Computed values

According to r2SCAN on HSE06 geometries, the complex formed by a H interstitial and O-site Cl in monoclinic ZrO2 (charge -1, spin 1/2, on the O site with 3 Zr at a mean 2.09 Å, about C1 symmetry, nucleus: Zr with 6 O at 2.12 to 2.30 Å and 1 Cl at 2.47 Å, with the most spin) (remark: hardly checked against measurements for such a metal; the orbital term is left out, and may be large; the isotropic part lacks core polarization; in a test radical the isotropic part was over 25% off the all-electron value) has a b(⁹¹Zr) (axial hf coupling, A∥ = a + 2b) of 8.93 MHz.